Calculated properties

| compound | system | functional | migration energy for three-dimensional diffusion [eV] |
|---|---|---|---|
| GaSb | Mg migration by the interstitial mechanism, zinc-blende, charge +2 | r²SCAN | 0.66 |